With DFT (r2SCAN), we obtain for Mo2Se3Te (space group P3m1) (-0.75% biaxial strain in the (0001) plane) an electron effective mass of 0.50 mₑ.

Calculations on tetragonal HfZr2SnS8 (hafnium zirconium tin sulfide) (space group I-4, #82) with DFT-PBEsol yield an electron effective mass of 0.50 mₑ.